First-principles data

* interstitial gallium near the interface between amorphous SiO2 and amorphous InGaZnO4 in model 2, within amorphous SiO2, 2.3 Å off interface 2, attached to 4 O in charge state q = +3, to 1 O in charge state q = +1: HSE06 (remark: one site in one model; one charge is only metastable; not converged with the cell's size; its depth differs with its charge; this method missed its lab check; includes rebonding) charge transition level above the a-InGaZnO4 VBM for +2 → +3, at the fixed geometry of the initial charge state 0.28 eV, structural relaxation energy after vertical charging, q = +2 to q = +3 2.55 eV, mass-weighted distortion ΔQ (+3/+2) 16.8 amu^½ Å